Computed values

MgSc6O3N4 in R3 by r2SCAN -> volume 11.0 Å³ per atom
rock salt PaC, spin-orbit: if heavy by the Boltzmann equation for a metal (on r²SCAN's electron-phonon coupling, with PBEsol's spin-orbit correction) -> phonon-limited resistivity at 300 K 22.86 μΩ cm, phonon-limited resistivity at 300 K along the best direction in r2SCAN, with any correction for spin-orbit coupling 22.86 μΩ cm, ratio of the highest to the lowest resistivity by direction in r2SCAN, with any correction for spin-orbit coupling 1.00, mean free path of electrons at 300 K in r2SCAN, with any correction for spin-orbit coupling 4.1 nm, Drude lifetime of the electrons at 300 K in r2SCAN, with any correction for spin-orbit coupling 7.3 fs, resistivity at 300 K of a square wire 8 nm wide in r2SCAN, with any correction for spin-orbit coupling 31.0 μΩ cm
cubic CsRu(CN)3 in Fm-3m by r²SCAN+rVV10 -> net moment 0.00 μB per atom
Ta2B in P42/mnm by Meep, on r²SCAN -> wire-grid extinction ratio at 365 nm 33.3 dB, wire-grid transmittance at 365 nm 64 %